Relaxed structures from a DFT study of the reaction Rh(MeCp)(chd)* → Rh(cyclo[C(CH2)CHCHCHCH])(chd)* + H* on Rh(211) precovered with 7.9 O per nm²

They can include metastable forms and reference structures, such as a clean host or a free molecule. Learned potentials proposed many of the starting structures, and made any amorphous part.

A slab (O14Rh120), relaxed in rev-vdW-DF2 with the first 60 atoms held:
134
Lattice="13.4753 0 0 -2.6951 13.2031 0 0 0 27.5" pbc="T T F"
Rh 6.738 0 6
Rh -0.27 1.32 6
Rh 6.199 2.641 6
Rh -0.808 3.961 6
Rh 5.66 5.281 6
Rh -1.347 6.601 6
Rh 5.121 7.922 6
Rh -1.887 9.242 6
Rh 4.582 10.562 6
Rh -2.426 11.883 6
Rh 2.156 0.44 6.778
Rh 8.624 1.76 6.778
Rh 1.617 3.081 6.778
Rh 8.085 4.401 6.778
Rh 1.078 5.721 6.778
Rh 7.546 7.042 6.778
Rh 0.539 8.362 6.778
Rh 7.007 9.682 6.778
Rh 0 11.002 6.778
Rh 6.468 12.323 6.778
Rh 11.05 0.88 7.556
Rh 4.043 2.2 7.556
Rh 10.511 3.521 7.556
Rh 3.504 4.841 7.556
Rh 9.972 6.161 7.556
Rh 2.965 7.482 7.556
Rh 9.433 8.802 7.556
Rh 2.426 10.122 7.556
Rh 8.894 11.443 7.556
Rh 1.887 12.763 7.556
Rh 0 0 8.334
Rh 6.468 1.32 8.334
Rh -0.539 2.641 8.334
Rh 5.929 3.961 8.334
Rh -1.078 5.281 8.334
Rh 5.39 6.601 8.334
Rh -1.617 7.922 8.334
Rh 4.851 9.242 8.334
Rh -2.156 10.562 8.334
Rh 4.312 11.883 8.334
Rh 8.894 0.44 9.112
Rh 1.887 1.76 9.112
Rh 8.355 3.081 9.112
Rh 1.347 4.401 9.112
Rh 7.816 5.721 9.112
Rh 0.808 7.042 9.112
Rh 7.277 8.362 9.112
Rh 0.27 9.682 9.112
Rh 6.738 11.002 9.112
Rh -0.269 12.323 9.112
Rh 4.312 0.88 9.89
Rh 10.78 2.2 9.89
Rh 3.773 3.521 9.89
Rh 10.241 4.841 9.89
Rh 3.234 6.161 9.89
Rh 9.702 7.482 9.89
Rh 2.695 8.802 9.89
Rh 9.163 10.122 9.89
Rh 2.156 11.443 9.89
Rh 8.624 12.763 9.89
Rh 6.72 0.009 10.646
Rh 6.186 2.641 10.642
Rh 5.649 5.293 10.624
Rh 12.118 6.58 10.642
Rh 5.112 7.927 10.627
Rh 4.576 10.574 10.62
Rh 11.031 11.857 10.649
Rh 13.188 1.3 10.686
Rh 12.666 3.924 10.659
Rh 11.584 9.21 10.669
Rh 2.113 0.425 11.409
Rh 8.629 1.774 11.392
Rh 8.062 4.399 11.427
Rh 1.08 5.709 11.4
Rh 7.538 7.053 11.4
Rh 6.987 9.692 11.401
Rh -0.011 10.999 11.407
Rh 6.437 12.344 11.419
Rh 1.607 3.069 11.453
Rh 0.505 8.346 11.486
Rh 11.016 0.895 12.178
Rh 4.043 2.222 12.168
Rh 10.498 3.528 12.194
Rh 3.515 4.85 12.184
Rh 9.959 6.166 12.181
Rh 2.976 7.484 12.162
Rh 9.42 8.808 12.16
Rh 2.427 10.127 12.154
Rh 8.866 11.44 12.176
Rh 1.871 12.771 12.188
Rh 6.398 1.347 12.985
Rh 5.911 4.042 12.965
Rh -1.058 5.193 12.962
Rh 5.398 6.646 13.008
Rh 4.84 9.272 12.989
Rh 11.321 10.456 12.986
Rh 4.299 11.863 12.974
Rh -0.465 2.573 13.058
Rh 11.878 7.812 13.11
Rh 10.752 13.094 13.065
Rh 7.749 5.771 13.679
Rh 7.18 8.415 13.726
Rh 6.644 11.037 13.675
Rh 8.764 0.454 13.83
Rh 1.91 1.692 13.771
Rh 8.27 3.177 13.831
Rh 1.47 4.271 13.834
Rh -0.252 12.299 13.813
Rh 0.875 7.016 13.868
Rh 0.333 9.619 13.86
Rh 3.411 6.183 14.525
Rh 2.852 8.828 14.494
Rh 2.271 11.517 14.48
Rh 4.345 0.782 14.582
Rh 4.038 3.498 14.649
Rh 10.279 5.116 14.609
O 0.027 5.376 14.588
Rh 9.565 7.661 14.617
Rh 9.169 10.346 14.596
O -1.104 10.684 14.636
Rh 8.455 12.86 14.586
O 7.364 1.605 14.658
Rh 10.832 2.344 14.718
O 11.264 6.824 14.842
O 10.163 12.06 14.825
O 12.685 2.468 14.948
O 2.434 0.514 15.244
O 9.451 3.578 15.404
O 8.203 8.814 15.364
O 9.878 0.728 15.492
O 2.693 4.578 15.457
O 2.119 7.301 15.485
O 1.598 10.042 15.468
O 4.869 2.211 15.699
